Task: estimate the HSE06 (partly with r2SCAN force constants) + T-matrix and Boltzmann transport result for interstitial Ti in 4H-SiC (P63mc) (4H polytype, charge +2, 2 unpaired electrons, no free-carrier scattering, averaged over directions) (remark: the same calculation in r2SCAN missed its lab check on dopants that give free carriers; the defect's scattering is probably a little low; leaves out scattering by the defect's spin or reorientation; from a small supercell, whose images affect the defect strongly).
Answer: κph (T = 300 K, n_def = 1 × 10¹⁷ cm⁻³) 471 W m-1 K-1, lattice thermal conductivity at room temperature for a defect concentration of 1 × 10¹⁸ cm⁻³ 462 W m-1 K-1, κph (T = 300 K, n_def = 1 × 10¹⁹ cm⁻³) 402 W m-1 K-1, lattice thermal conductivity at room temperature for a defect concentration of 1 × 10²⁰ cm⁻³ 232 W m-1 K-1 and lattice thermal conductivity (LTC) with 1 × 10^21 defects/cm^3 at room temperature 94.4 W m-1 K-1

Task: estimate the r2SCAN+rVV10 with HSE06 band edges result for interstitial Pd in cristobalite-like GeSe2 (I-42d) (remark: a lower state may be missing; a charge may not be stable; a further charge may be stable).
Answer: q_max (stable charge states) 2 e

Q: What does r2SCAN+rVV10 give for an unsupported 6-cation-layer ZrO₂ (101) slab cleaved from the tetragonal P42/nmc phase (indexed on a 3.6 × 3.6 × 5.2 Å cell, with 2 H2O taken up on each face, doped with 1 Sr for Zr and 1 O vacancy per 45 Å² cell, dopants in the outermost cation layer) (remark: this method missed its lab check; includes a rearrangement of a face with the dopants in the middle)?
A: The Sr segregation energy relative to the central layer of the film, negative for favorable segregation is -1.995 eV per Sr.

Q: What does LAK on r2SCAN geometries give for a Zn atom (bonded to 4 O and 1 H; to 4 O without the defect; 1.78 Å from the defect) at interstitial H (charge -1; as H on metal; nearest metals Ga at 1.6 Å, Zn at 1.8 Å, Ga at 3.1 Å, In at 3.2 Å and Ga at 3.3 Å) in amorphous oxide with a metal composition of In:Ga:Zn = 1:3:2 (remark: such values missed their lab check; a learned potential made the glass; usually not the lowest form at this charge)?
A: The ⁶⁷Zn NQCC (C_Q) is 14.9 MHz.